DFT results

crystal & symmetry & system & functional & remark & lattice thermal conductivity at 200 K [W/(m K)] & lattice thermal conductivity at 400 K [W/(m K)] & lattice thermal conductivity at 600 K [W/(m K)] \\
\hline
3C-SiC & F$\bar{4}$3m, #216 & point defect K$_\text{Si}$, charge +1, 2 unpaired electrons, no free-carrier scattering, 1e20 defects/cm³ & r²SCAN + T-matrix and Boltzmann transport & this method missed its lab check on dopants that give free carriers; the defect's scattering is probably a little low; leaves out scattering by the defect's spin or reorientation; may not be converged in the phonon mesh & 281 & 166 & 120 \\
zinc-blende AlSb & - & V_Sb, charge +3, no free-carrier scattering, 1e20 defects/cm³ & PBEsol (partly with r²SCAN force constants) + T-matrix and Boltzmann transport & the same calculation in r2SCAN missed its lab check on dopants that give free carriers; the defect's scattering is probably a little low; a lower structure may have been missed; this charge state may not be the stable one & 13.8 & 9.04 & 6.97 \\
zinc-blende GeSi & - & point defect O$_\text{Ge}$, ordered model, neutral, O relaxed off the site, like an interstitial beside a vacancy, 1e20 defects/cm³ & PBEsol (partly with r²SCAN force constants) + T-matrix and Boltzmann transport & the same calculation in r2SCAN missed its lab check; from a small supercell, whose images affect the defect strongly; the real, disordered material conducts heat much less well; sensitive to a small gap between the defect's levels & 43.1 & 25.7 & 19.5 \\
β-Si$_3$N$_4$ & - & point defect H$_\text{i}$, charge +1, no free-carrier scattering, 1e20 defects/cm³, averaged over directions & PBEsol (partly with r²SCAN force constants) + T-matrix and Boltzmann transport & the same calculation in r2SCAN missed its lab check on dopants that give free carriers; the defect's scattering is probably a little low; this method makes the pure crystal's conductivity far too high & 237 & 98.1 & 60.9 \\
zinc-blende InP & - & point defect Ni$_\text{i}$, neutral, 1e20 defects/cm³ & HSE06 (partly with r²SCAN force constants) + T-matrix and Boltzmann transport & the same calculation in r2SCAN missed its lab check; rough, as an atom is too loosely held to be harmonic & 30.3 & 17.3 & 12.4 \\
wurtzite BeO & P63mc & Li on Be's site, charge -1, no free-carrier scattering, 1e20 defects/cm³, averaged over directions & HSE06 (partly with r²SCAN force constants) + T-matrix and Boltzmann transport & the same calculation in r2SCAN missed its lab check on dopants that give free carriers; the defect's scattering is probably a little low & 408 & 186 & 123 \\
α-Al$_2$O$_3$ & R$\bar{3}$c, #167 & V_O, neutral, 1e20 defects/cm³, averaged over directions & PBEsol (partly with r²SCAN force constants) + T-matrix and Boltzmann transport & the same calculation in r2SCAN missed its lab check; a lower structure may have been missed; this charge state may not be the stable one & 58.3 & 23.3 & 15.1 \\
wurtzite zinc monoxide & P6$_{3}$mc & B at the Zn position, defect charge +1, conc. 1E20 cm-3, w/o free-carrier scattering, directional avg. & r²SCAN + T-matrix and Boltzmann transport & this method missed its lab check on dopants that give free carriers; the defect's scattering is probably a little low & 53.4 & 26.3 & 16.9 \\
ZnInGaO4 & R3m & Nb on Zn's site, ordered model, charge +3, no free-carrier scattering, 1e20 defects/cm³, averaged over directions & PBEsol (partly with r²SCAN force constants) + T-matrix and Boltzmann transport & the same calculation in r2SCAN missed its lab check on dopants that give free carriers; the defect's scattering is probably a little low; the real, disordered material conducts heat much less well & 26.2 & 12.7 & 8.45 \\
bixbyite In2O3 & Ia-3 & Mo on In's site, C2-symmetric In site, charge +3, no free-carrier scattering, 1e20 defects/cm³ & r²SCAN + T-matrix and Boltzmann transport & this method missed its lab check on dopants that give free carriers; the defect's scattering is probably a little low & 17.1 & 8.32 & 5.76 \\
wurtzite AlN & - & point defect W$_\text{Al}$, charge +1, 2 unpaired electrons, no free-carrier scattering, 1e20 defects/cm³, averaged over directions & PBEsol (partly with r²SCAN force constants) + T-matrix and Boltzmann transport & the same calculation in r2SCAN missed its lab check on dopants that give free carriers; the defect's scattering is probably a little low; leaves out scattering by the defect's spin or reorientation & 119 & 81.5 & 61.3 \\
cubic GaP & - & point defect Zn$_\text{Ga}$, charge -1, no free-carrier scattering, 1e20 defects/cm³ & PBEsol (partly with r²SCAN force constants) + T-matrix and Boltzmann transport & the same calculation in r2SCAN missed its lab check on dopants that give free carriers; the defect's scattering is probably a little low & 140 & 60.3 & 36.0 \\